Computed values

With transition-state theory on PBE0-D3(BJ), we obtain for the gas-phase reaction Al(OtBu)3 → Al(OH)(OtBu)2 + Me2C=CH2 (remark: not checked against measurements) a log10 of the high-pressure rate constant in s⁻¹ (200 °C) of -12.9, a log10 of the high-pressure rate constant in s⁻¹ (300 °C) of -8.1 and a log10 of the high-pressure rate constant in s⁻¹ (400 °C) of -4.8.